Computed values

When a freestanding HfO2 membrane with (011) faces and 8 cation layers, derived from the polar oIII polymorph (Pca2_1) (polar axis c, with 3 NH3 taken up on each face per 37 Å² cell) is calculated with r2SCAN+rVV10 (remark: not checked against measurements; the bare film is only metastable; it may have no barrier to the lower form; some molecules are loosely bound and turn easily; sensitive to the arrangement of H; only metastable), the change in ionisation energy from the bare film (from the bulk band edge, mean of both faces) is -1.07 eV. We ran rev-vdW-DF2 on Al(MeCp) adsorbed on Al-terminated D023-ZrAl3(110) and found that its shortest bond from adsorbate Al to surface Zr is 2.72 Å, its shortest bond from adsorbate Al to surface Al is 3.00 Å, its longest Al-C bond length within the adsorbate is 2.31 Å and its longest C-C bond length within the adsorbate is 1.50 Å. When an intermediate in the gas-phase ligand metathesis Rh(CH2CHCH2)(CO)2 + SiCl(CH3)3 → RhCl(CO)2 + Si(CH2CHCH2)(CH3)3 (singlet, whose only reacting bonds are the old Rh-C and the new Rh-Cl) is calculated with PW6B95-D3(BJ)//ωB97X-D3(BJ) (remark: not checked against measurements), the enthalpy at 298 K relative to the separated reactants is 54.6 kJ/mol. We ran DFT-HSE06 on N_O–V_Ga in monoclinic gallium sesquioxide (on the Ga site with 4 O neighbours at a mean 1.84 Å and the O site with 3 Ga neighbours at a mean 1.87 Å, net spin 0 μB at charge +2 and 1 μB at charge +1) (remark: one charge is never the lowest (negative U); the same atoms are lower as another defect; it has rearranged away from the named sites; such values missed their lab check) and found that its relaxation energy (charge +2, from the geometry of charge +1) is 1.65 eV, its Huang Rhys factor (charge +2, from the geometry of charge +1) is 40, its effective phonon energy (charge +2, along the +2/+1 configuration coordinate) is 37 meV, its relaxation energy (charge +1, from the geometry of charge +2) is 1.60 eV, its Huang Rhys factor (charge +1, from the geometry of charge +2) is 37 and its effective phonon energy (charge +1, along the +2/+1 configuration coordinate) is 39 meV. We ran RPBE on SiC (carborundum) (P6_3mc) (6H polytype, in shear on (10-10) along [-12-10], other stresses relaxed) (remark: not checked against measurements) and found that its engineering shear strain at the peak stress is 28 %. We ran PBEsol on HSE06 geometries on Al_Ge–Si_Ge in rutile germanium(IV) oxide (charge 0, spin 1/2, about Cs symmetry) and found that its net spin on all the Al atoms is 0.00 electrons, its net spin on all the Ge atoms is -0.03 electrons, its net spin on all the O atoms is 1.04 electrons and its net spin on all the Si atoms is -0.01 electrons. We ran binary-encounter-Bethe (BEB) theory on Hartree-Fock orbitals with an ωB97M-V threshold on gaseous AlH2(NiPr2) (name: (diisopropylamido)dihydridoaluminium) (remark: this method missed its lab check) and found that its peak total electron-impact ionization cross section is 21.6 Å². When the Mo_2 cluster on W(110) with a 1/2 ML (2×1) O overlayer in threefold hollows (lowest form found, including any reaction with the surface) is calculated with DFT-PBEsol (remark: the same calculation in r2SCAN+rVV10 missed its lab check; it reacts with the surface, and a lower structure may well be missing), the energy per atom relative to the bulk metal is 1.01 eV. We ran r2SCAN+rVV10 on the reaction Cl* + H* → HCl(g) (recombinative desorption) at two bonded surface atoms (In-Cl and Sb-H) on otherwise adsorbate-free InSb(110) surface (1.80 nm² cell) and found that its zero-point correction to the activation barrier is -0.09 eV and its zero-point correction to the reaction energy (to the separated products) is -0.02 eV. We ran rev-vdW-DF2 on Ir(CH3C(O)CHC(CH2)O)(acac)* → Ir(acac)* + CH3C(O)CHC(CH2)O* on the Ir(100) surface (acac: acetylacetonate) (remark: this method puts whole depositions too far uphill) and found that its reaction energy (each species adsorbed separately) is -0.29 eV. We ran r2SCAN on r2SCAN+rVV10 geometries on the reaction Si-O + HCl → Si-Cl + H-O of one molecule with one Si-O bond in Hf2Si2O5N2 glass (at one 1.6 Å bond picked for a low transition state and for a low product, with the attacked Si bonded to 3 O and 1 N, and the leaving O to 1 Si and 1 Hf at an angle of 137° to the bond) (remark: barely checked against measurements; a learned potential made the glass; probably about 0.2 eV too low, to judge by coupled cluster on molecules; the search is unsure in glasses with a metal; includes the molecule's move from another atom, where it may react more easily; the attacked bond doesn't fully break; a higher saddle may lie on the way) and found that its activation barrier (from the molecule's lowest state beside the bond) is 0.39 eV. We ran r2SCAN+rVV10 on the band of the in-plane vibration of H bonded to three Mo (mixed with the up-and-down vibration of H bonded to three Mo; the higher in wavenumber of 2 such; one mode per cell) at the reacting site before the step OMe* + H* → MeOH (earlier: MeOH dissociates at a bond to H) on clean Mo(110) (1.1 nm² cell) (remark: not checked against measurements) and found that its infrared intensity (per cell, field normal to the surface) is 0.3 km/mol.